According to RPBE-D3(0) on r2SCAN+rVV10 geometries, free-standing monolayer h-BN with one H-functionalized pore (six-atom ring vacancy, one H at each of the 6 rim sites) and a single H₂ molecule on the sheet (remark: r2SCAN+rVV10 missed its lab check on the few such cases measured; partly strain, at r2SCAN+rVV10's lattice constant) has an energy relative to the free gas (at the transition state for passing through) of 0.47 eV and a barrier to pass through the sheet from its physisorption well of 0.54 eV. According to r2SCAN+rVV10, one NH3 molecule on free-standing graphene with a ten-atom hole (two fused rings) whose 8 rim atoms each carry one H (remark: r2SCAN+rVV10 missed its lab check on the few such cases measured) has an energy relative to the free gas (at the transition state for passing through) of 0.083 eV, an adsorption energy (in its physisorption well, negative if bound) of -0.350 eV and a barrier to pass through the sheet from its physisorption well of 0.43 eV.